Computed values

## Zr diffusion along the (11-21)[1-100] symmetric tilt grain boundary in hcp Ru
RPBE results
remark: the same calculation in r2SCAN missed its lab check
energy of the substitutional Zr above the most stable state of Zr there: 0.00 eV
energy of the pair of substitutional Zr and a vacancy on Ru sites above the most stable state of Zr there: 1.16 eV

## diffusion of Zr along the Rh(111)–α-Al2O3(0001) coincidence boundary, Al2O3 being Al-terminated, surface cell ratio 3:1, misorientation 30°, ε1 = -2.2% and ε2 = -2.2% in Al2O3
r²SCAN results
remark: this method missed its lab check; an idealized interface; the cell's two interfaces act on each other across the thin layer
energy of the substitutional Zr above the most stable state of Zr there: 0.00 eV